{"compound": "Ru₅Ag₃", "space_group": "Amm2", "method": "r²SCAN", "enthalpy of formation [eV per atom]": 0.56}
{"compound": "Zn5CdTe6", "space_group": "P31m", "method": "LAK", "remark": "doubtful: it includes the strain energy of another functional's geometry", "enthalpy of formation [eV per atom]": -0.59}
{"compound": "ordered Sn₀.₁₂₅Si₀.₃₇₅Ge₀.₅", "space_group": "R3m", "method": "HSE06", "remark": "doubtful: it includes the strain energy of another functional's geometry", "enthalpy of formation [eV per atom]": 0.07}
{"compound": "Ag6Al", "space_group": "C2/m", "method": "LDA", "remark": "doubtful: it includes the strain energy of another functional's geometry", "enthalpy of formation [eV per atom]": -0.05}
{"compound": "BaCd2AgZn", "space_group": "I4mm", "method": "r²SCAN+D3(BJ)+SOC", "enthalpy of formation [eV per atom]": -0.23}
{"compound": "ZnYAl₄", "space_group": "Immm", "method": "PBEsol", "enthalpy of formation [eV per atom]": -0.21}
{"compound": "Nb₂TiCN₂", "space_group": "I4/mmm", "method": "r²SCAN", "enthalpy of formation [eV per atom]": -1.24}
{"compound": "Sn₄MgSe₂Te₃", "space_group": "R3m", "method": "PBEsol", "enthalpy of formation [eV per atom]": -0.46}
{"compound": "TiTaAl₂", "space_group": "Pmmm", "method": "LDA", "enthalpy of formation [eV per atom]": -0.34}
{"compound": "CuZn3Te4", "space_group": "P-43m", "method": "PBEsol", "enthalpy of formation [eV per atom]": -0.27}
{"compound": "YTiBr₆", "space_group": "R3", "method": "r²SCAN+D3(BJ)", "remark": "doubtful: the run may have ended in a false, metastable or unconverged electronic or spin state", "enthalpy of formation [eV per atom]": -1.97}
{"compound": "Sc₂CrN₃", "space_group": "C2/m", "method": "LDA", "remark": "doubtful: it includes the strain energy of another functional's geometry", "enthalpy of formation [eV per atom]": -1.99}
{"compound": "ZrNbW₂C₂", "space_group": "Pm", "method": "r²SCAN", "enthalpy of formation [eV per atom]": -0.40}
{"compound": "ZrPdGe₂", "space_group": "P4/nmm", "method": "r²SCAN", "enthalpy of formation [eV per atom]": -0.62}
{"compound": "LiAgSc₂S₄", "space_group": "I-4", "method": "r²SCAN", "enthalpy of formation [eV per atom]": -1.59}
{"compound": "tellurium dioxide", "space_group": "P4₂/mbc", "method": "r²SCAN+D4", "enthalpy of formation [eV per atom]": -1.06, "lab value": "TeO2 (P41212): formation enthalpy -77.69 kcal/mol (298 K)"}
{"compound": "Mg2CaI6", "space_group": "C2/m", "method": "rVV10", "enthalpy of formation [eV per atom]": -1.59}
{"compound": "BaYBS₄", "space_group": "C2/m", "method": "PBEsol", "enthalpy of formation [eV per atom]": -1.58}
{"compound": "MnInGaTe₄", "space_group": "I-4", "method": "PET-OMat-S (machine-learned potential)", "remark": "not the ground state", "enthalpy of formation [eV per atom]": -0.29}
{"compound": "CaSc₂Cu₃", "space_group": "P4/mmm", "method": "optB88-vdW", "remark": "doubtful: it includes the strain energy of another functional's geometry", "enthalpy of formation [eV per atom]": -0.26}
{"compound": "Zr₃TiBi₂As₂", "space_group": "P3m1", "method": "PET-OMat-S (machine-learned potential)", "enthalpy of formation [eV per atom]": -0.72}
{"compound": "calcium chloride iodide", "space_group": "C2/m", "method": "PET-MAD-S 1.6+D3(BJ) (machine-learned potential)", "enthalpy of formation [eV per atom]": -2.45}
{"compound": "InAl₃As₃Bi", "space_group": "P3m1", "method": "LDA", "enthalpy of formation [eV per atom]": -0.23}
{"compound": "MgAg₂SnS₄", "space_group": "I-4", "method": "LAK", "remark": "doubtful: it includes the strain energy of another functional's geometry", "enthalpy of formation [eV per atom]": -0.77}